Calculated properties

With HSE06@PBE, we obtain for H3Mg3P (Pm-3m) a theoretical smallest direct gap of 3.511 eV.
With DFT-PBEsol, we obtain for zinc-blende OZn (+3% (111) biaxial strain, out-of-plane dimension fixed) an average nearest-neighbor distance ⟨d_NN⟩ of 2.005 angstrom, a distance from zinc to the closest atom in its first coordination shell of 2.005 angstrom and a longest Zn bond length in the first coordination shell of 2.017 angstrom.
With DFT-PBE, we obtain for a free-standing 2D crystal of MoSe2 a CBM depth below vacuum of 4.03 eV.
With DFT-PBE, we obtain for Ti3VO8 (Cm) (+0.5% biaxial strain in the (001) plane) a magnetic moment per atom of 0.08 Bohr magnetons per atom.
With DFT-PBE, we obtain for C5Mo2NbTa2 (I4/mmm) (-2% (001) biaxial strain) a lattice strain Δd/d_0 of the (001) planes of 0.827 %.
Calculations on O6PbSnSr2 (Fm-3m) with MACE-MPA-0+D3(BJ) (machine-learned potential) yield a volume of 14.6 Å³ per atom.
Calculations on AuCuSn8 (C222) with DFT-PBE yield a c of 6.534 angstrom, a ρ of 7.884 g/cm³ and an average nearest-neighbor distance ⟨d_NN⟩ of 2.822 angstrom.
Calculations on AlPt6Zn (P4/mmm) with MACE-MPA-0 (machine-learned potential) (remark: without LO-TO splitting) yield an ω_max(Γ) of 196 cm-1.